DFT (r2SCAN) run on MnTi9Ge7 [P1], middle pair finished: d_min(Mn–Mn) = 3.049 Å